First-principles data

r2SCAN predicts that WC-type TaAs has a phonon contribution to the resistivity at T = 300 K along the best-conducting axis of 13.53 μΩ-cm, a ratio of the resistivity along the least conductive direction to that along the most conductive of 2.68, a r2SCAN electron-phonon resistivity at 77 K in the Ziman approximation of 3.30 μΩ-cm, a temperature coefficient of the phonon-limited resistivity at 300 K in r2SCAN of 0.371 % per K, a r2SCAN Drude scattering time τ at 300 K of 57.6 fs and a Drude plasma frequency calculated with r2SCAN of 1.91 eV.